Calculated properties

| compound | symmetry | method | remark | result |
|---|---|---|---|---|
| YNiAl$_4$Sn$_2$ | R$\bar{3}$m | PET-OMat-S (machine-learned potential) | - | shear modulus (Hill average) 37.64 GPa; Young's modulus (Hill average) 96.15 GPa; elastic constant C11 126.4 GPa; elastic constant C12 46.36 GPa; elastic constant C13 47.00 GPa; elastic constant C33 114.8 GPa |
| PdPtTi$_2$ | Pm | MACE-MPA-0 (machine-learned potential) | doubtful | shear modulus (Hill average) 39.84 GPa; Young's modulus (Hill average) 110.7 GPa; Poisson's ratio (Hill average) 0.390; longitudinal speed of sound in a polycrystal 4.568 km/s; transverse speed of sound in a polycrystal 1.941 km/s; elastic Debye temperature 261.5 K |
| BeSiAs2 | Amm2 | PET-OMat-S (machine-learned potential) | - | shear modulus (Hill average) 48.60 GPa; Young's modulus (Hill average) 119.1 GPa; Poisson's ratio (Hill average) 0.225; longitudinal speed of sound in a polycrystal 5.857 km/s; transverse speed of sound in a polycrystal 3.489 km/s; elastic Debye temperature 427.7 K |
| Ni$_3$Co$_7$ | C2/m | EAM (force field) | - | shear modulus (Hill average) 68.47 GPa; Young's modulus (Hill average) 182.2 GPa; Poisson's ratio (Hill average) 0.330; longitudinal speed of sound in a polycrystal 5.532 km/s; transverse speed of sound in a polycrystal 2.786 km/s; elastic Debye temperature 417.2 K |
| KCaSbBr$_2$Cl$_4$ | C2 | PET-OMat-S (machine-learned potential) | - | shear modulus (Hill average) 4.75 GPa; Young's modulus (Hill average) 12.60 GPa; Poisson's ratio (Hill average) 0.328; longitudinal speed of sound in a polycrystal 2.646 km/s; transverse speed of sound in a polycrystal 1.340 km/s; elastic Debye temperature 136.6 K |
| L12-ordered AgCu$_3$ | - | r2SCAN meta-GGA | - | shear modulus (Hill average) 47.64 GPa; Young's modulus (Hill average) 128.6 GPa; elastic constant C11 176.2 GPa; elastic constant C12 126.0 GPa; elastic constant C44 73.12 GPa; Poisson's ratio (Hill average) 0.350 |
| CdHg$_2$S$_2$Se | R3m | r2SCAN meta-GGA | - | shear modulus (Hill average) 14.60 GPa; Young's modulus (Hill average) 40.28 GPa; elastic constant C11 77.56 GPa; elastic constant C12 48.27 GPa; elastic constant C13 40.08 GPa; elastic constant C33 87.55 GPa |
| PtFeCo$_6$ | Cmmm | PET-OMat-S (machine-learned potential) | - | shear modulus (Hill average) 85.32 GPa; Young's modulus (Hill average) 220.4 GPa; Poisson's ratio (Hill average) 0.292; longitudinal speed of sound in a polycrystal 5.199 km/s; transverse speed of sound in a polycrystal 2.819 km/s; elastic Debye temperature 412.6 K |